Computed values

According to r2SCAN meta-GGA, CoErSi(201) (Pnma, #62) has a surface formation energy of 1.66 J/m².

At the r2SCAN meta-GGA level, ZrHfSrBaO6(210) (F-43m, #216) shows a surface formation energy of 1.47 J/m².

At the r2SCAN meta-GGA level, BaLiN(301) (Pnma, #62) (remark: may be polar) shows a surface formation energy of 0.53 J/m².

According to r2SCAN meta-GGA, HgLu3N(211) (Pm-3m, #221) has a surface formation energy of 1.71 J/m².

According to r2SCAN meta-GGA, V5Ge(131) (Cmmm, #65) has a surface formation energy of 2.44 J/m².

According to r2SCAN meta-GGA, Al8Ge(100) (I4/mmm, #139) has a surface formation energy of 0.91 J/m².

At the r2SCAN+rVV10 level, InSc3S(201) (Pnma, #62) shows a surface formation energy of 1.19 J/m².

At the r2SCAN+rVV10 level, Pb5Te7(101) (C2/m, #12) (remark: perhaps lowered by a distortion) shows a surface formation energy of 0.20 J/m².

At the r2SCAN meta-GGA level, the (010) surface of SiPN3 (Cc) shows a surface formation energy of 1.68 J/m².

According to r2SCAN meta-GGA, In2CuS3I(10-1) (Cm, #8) (remark: may be polar) has a surface formation energy of 0.34 J/m².

At the r2SCAN meta-GGA level, NbInO3(110) (Fd-3m, #227) (remark: perhaps lowered by a distortion) shows a surface formation energy of 0.70 J/m².

According to r2SCAN meta-GGA, the (31-1) surface of Zr2V2C3 (C2/m) has a surface formation energy of 2.03 J/m².

According to r2SCAN meta-GGA, L12 Pt3Cr(111) (Pm-3m, #221) has a surface formation energy of 1.85 J/m².

At the r2SCAN+rVV10 level, Al4Sr(112) (I4/mmm, #139) shows a surface formation energy of 0.91 J/m².

At the r2SCAN+rVV10 level, the (100) surface of FeNbTe2 (P21/c) shows a surface formation energy of 0.19 J/m².

At the r2SCAN+rVV10 level, the (01-15) surface of Dy3Se2 (R-3m) shows a surface formation energy of 0.81 J/m².

According to r2SCAN meta-GGA, TlDy(221) (Pm-3m, #221) has a surface formation energy of 0.93 J/m².

According to r2SCAN meta-GGA, the (001) surface of AuSi15C16 (Cm) has a surface formation energy of 2.23 J/m².

At the r2SCAN+rVV10 level, Cs3GeTe3(101) (C2/c, #15) (remark: perhaps lowered by a distortion) shows a surface formation energy of 0.35 J/m².

At the DFT (PBEsol) level, Zn2Ag9Sr(211) (I4_1/amd, #141) shows a surface formation energy of 1.00 J/m².

At the r2SCAN meta-GGA level, CoCaO2(111) (Cmcm, #63) shows a surface formation energy of 0.88 J/m².

According to r2SCAN meta-GGA, InHg2CuS4(100) (Pmn2_1, #31) has a surface formation energy of 0.34 J/m².

At the r2SCAN meta-GGA level, Ti2ZrN(10-12) (P6_3/mmc, #194) shows a surface formation energy of 1.93 J/m².

According to r2SCAN meta-GGA, the (10-10) surface of Nb2Be17 (R-3m) has a surface formation energy of 2.75 J/m².